AsLa$_{2}$Ni$_{8}$ (Amm2) by DFT (r2SCAN) → number of electrons in occupied 4s states per As atom 1.6, occupied As 4s band center relative to the Fermi level -12.24 eV, number of electrons in occupied 4p states per As atom 3.8, occupied As 4p band center relative to the Fermi level -4.55 eV
BiO$_{4}$Pd$_{2}$ (I4$_{1}$/a) by DFT (r2SCAN) → number of electrons in occupied 2p states per O atom 4.9, occupied O 2p band center relative to the Fermi level -4.11 eV